| Compound | Symmetry | Functional | Ti–N nearest-neighbor distance [Å] | Mn–N nearest-neighbor distance [Å] |
|---|---|---|---|---|
| MnTiN₂ | Pnma, No. 62 | r2SCAN | 1.97 | 2.06 |